Simulation summary

* SiBr2I2 adsorbed on Si-terminated TaSi2(10-12): optB88-vdW//rev-vdW-DF2 (remark: the same calculation in rev-vdW-DF2 missed its lab check on binding energies) ΔG of adsorption at 200 °C and a pressure of 10 Pa, harmonic adsorbate model 0.64 eV, ΔG of adsorption at 300 °C and a pressure of 10 Pa, harmonic adsorbate model 0.91 eV, ΔG of adsorption at 400 °C and a pressure of 10 Pa, harmonic adsorbate model 1.17 eV
* atomic I adsorbate on the NbSi₂(10-12) surface with Si termination: rev-vdW-DF2 (remark: this method missed its lab check on binding energies) ΔG of adsorption at 200 °C and a pressure of 10 Pa, harmonic adsorbate model -1.82 eV, ΔG of adsorption at 300 °C and a pressure of 10 Pa, harmonic adsorbate model -1.61 eV, ΔG of adsorption at 400 °C and a pressure of 10 Pa, harmonic adsorbate model -1.40 eV
* SiF₄ adsorbed on the Ru (0001) facet: optB88-vdW//rev-vdW-DF2 (remark: the same calculation in rev-vdW-DF2 missed its lab check on binding energies) ΔG of adsorption at 200 °C and a pressure of 10 Pa, harmonic adsorbate model 0.77 eV, ΔG of adsorption at 300 °C and a pressure of 10 Pa, harmonic adsorbate model 0.98 eV, ΔG of adsorption at 400 °C and a pressure of 10 Pa, harmonic adsorbate model 1.19 eV
* atomic Cl adsorbate on the CoSi₂(111) surface with Si termination: rev-vdW-DF2 (remark: this method missed its lab check on binding energies) ΔG of adsorption at 200 °C and a pressure of 10 Pa, harmonic adsorbate model -2.22 eV, ΔG of adsorption at 300 °C and a pressure of 10 Pa, harmonic adsorbate model -2.01 eV, ΔG of adsorption at 400 °C and a pressure of 10 Pa, harmonic adsorbate model -1.81 eV
* C₂H₆ adsorbed at the Si-terminated (011) face of MnP-structured RhSi, with axes b < a < c: rev-vdW-DF2 (remark: this method missed its lab check on binding energies) ΔG of adsorption at 200 °C and a pressure of 10 Pa, harmonic adsorbate model 0.69 eV, ΔG of adsorption at 300 °C and a pressure of 10 Pa, harmonic adsorbate model 0.88 eV, ΔG of adsorption at 400 °C and a pressure of 10 Pa, harmonic adsorbate model 1.07 eV
* CH2CO adsorbed on Mo(111): rev-vdW-DF2 (remark: this method missed its lab check on binding energies) ΔG of adsorption at 200 °C and a pressure of 10 Pa, harmonic adsorbate model -1.35 eV, ΔG of adsorption at 300 °C and a pressure of 10 Pa, harmonic adsorbate model -1.09 eV, ΔG of adsorption at 400 °C and a pressure of 10 Pa, harmonic adsorbate model -0.82 eV
* CH₃C(CH₂)OH adsorbed on the Ir (211) facet: optB88-vdW//rev-vdW-DF2 (remark: the same calculation in rev-vdW-DF2 missed its lab check on binding energies) ΔG of adsorption at 200 °C and a pressure of 10 Pa, harmonic adsorbate model -0.70 eV, ΔG of adsorption at 300 °C and a pressure of 10 Pa, harmonic adsorbate model -0.43 eV, ΔG of adsorption at 400 °C and a pressure of 10 Pa, harmonic adsorbate model -0.15 eV
* SiF3CH3 adsorbed on Mo/Si-terminated tetragonal MoSi2(110): optB88-vdW//rev-vdW-DF2 (remark: the same calculation in rev-vdW-DF2 missed its lab check on binding energies) ΔG of adsorption at 200 °C and a pressure of 10 Pa, harmonic adsorbate model 0.68 eV, ΔG of adsorption at 300 °C and a pressure of 10 Pa, harmonic adsorbate model 0.90 eV, ΔG of adsorption at 400 °C and a pressure of 10 Pa, harmonic adsorbate model 1.13 eV